DFT results

Within PBEsol, trigonal Rh2Ag (space group No. 164) is found to have a ρ of 11.99 g cm⁻³, a mean NN distance of 2.649 angstrom, a lattice parameter along the a axis of 2.715 angstrom, a length of lattice vector c of 6.804 angstrom and an average nearest-neighbor distance at the 12-coordinate Ag site of 2.772 angstrom. Within PBEsol, CoPtSi (space group P63/mmc) is found to have a ρ of 12.79 g cm⁻³, a mean NN distance of 2.408 angstrom, a lattice parameter along the a axis of 3.958 angstrom, a length of lattice vector c of 5.402 angstrom and an average nearest-neighbor distance at the 14-coordinate Pt site of 2.661 angstrom. Within r2SCAN, tetragonal Ta3Ag2 (space group No. 139) is found to have a ρ of 14.33 g cm⁻³, a mean NN distance of 2.813 angstrom, a lattice parameter along the a axis of 3.360 angstrom, a length of lattice vector c of 15.57 angstrom and an average nearest-neighbor distance at the 14-coordinate Ag site of 3.031 angstrom. Within r2SCAN, triclinic BaSrAu2O8 (space group No. 1) is found to have a ρ of 6.749 g cm⁻³, a mean NN distance of 1.855 angstrom, a lattice parameter along the a axis of 4.787 angstrom, a length of lattice vector b of 5.873 angstrom, a length of lattice vector c of 6.669 angstrom and an average nearest-neighbor distance at the 4-coordinate Au site of 2.018 angstrom. orthorhombic KNaNb2O6 (space group No. 38) was studied in HSE06, where its ρ equals 4.526 g cm⁻³, its mean NN distance equals 2.028 angstrom, its lattice parameter along the a axis equals 7.839 angstrom, its length of lattice vector b equals 5.652 angstrom, its length of lattice vector c equals 5.696 angstrom and its average nearest-neighbor distance at the 12-coordinate Na site equals 2.808 angstrom. In the lab, Na0.5K0.5NbO3 (alloy, Amm2) shows a density of 4.46 g/cm³ (ceramic, hot pressed, 98.9% dense). Within r2SCAN, rhombohedral ordered Sn0.2Si0.8C (space group No. 160) is found to have a ρ of 4.236 g cm⁻³, a mean NN distance of 1.900 angstrom, a lattice parameter along the a axis of 3.175 angstrom, a length of lattice vector c of 39.22 angstrom and an average nearest-neighbor distance at the 4-coordinate Sn site of 2.088 angstrom. Within r2SCAN, orthorhombic NiIr2Cu5 (space group No. 47) is found to have a ρ of 12.89 g cm⁻³, a mean NN distance of 2.573 angstrom, a lattice parameter along the a axis of 2.589 angstrom, a length of lattice vector b of 5.198 angstrom, a length of lattice vector c of 7.287 angstrom and an average nearest-neighbor distance at the 12-coordinate Ir site of 2.588 angstrom. Within PBEsol, cubic Ba2IrZnSe6 (space group No. 225) is found to have a ρ of 6.719 g cm⁻³, a mean NN distance of 2.689 angstrom, a lattice parameter along the a axis of 9.982 angstrom and an average nearest-neighbor distance at the 2-coordinate Se site of 2.495 angstrom. Within HSE06+D3, monoclinic PS2 (space group No. 12) is found to have a ρ of 2.457 g cm⁻³, a mean NN distance of 2.069 angstrom, a lattice parameter along the a axis of 12.30 angstrom, a length of lattice vector b of 3.515 angstrom, a length of lattice vector c of 6.576 angstrom and a β angle of the conventional unit cell of 115.3 degrees. cubic Bi2Ge2O7 (space group No. 227) (+1.2% axial strain in the [001] direction) was studied in HSE06, where its ρ equals 8.567 g cm⁻³, its mean NN distance equals 2.005 angstrom, its shortest O–neighbor distance in the first coordination shell equals 1.926 angstrom, its longest O bond length in the first coordination shell equals 2.199 angstrom and its average transverse strain equals -0.353 %. orthorhombic InGa2Sc3N6 (space group No. 38) was studied in r2SCAN, where its ρ equals 5.083 g cm⁻³, its mean NN distance equals 2.052 angstrom, its lattice parameter along the a axis equals 4.567 angstrom, its length of lattice vector b equals 3.593 angstrom, its length of lattice vector c equals 18.84 angstrom and its average distance from the Sc site to the atoms in its nearest-neighbour shell equals 2.121 angstrom. orthorhombic Co2Zn2GaSn (space group No. 38) was studied in r2SCAN, where its ρ equals 7.735 g cm⁻³, its mean NN distance equals 2.444 angstrom, its lattice parameter along the a axis equals 4.262 angstrom, its length of lattice vector b equals 5.355 angstrom, its length of lattice vector c equals 8.223 angstrom and its average nearest-neighbor distance at the 6-coordinate Ga site equals 2.529 angstrom.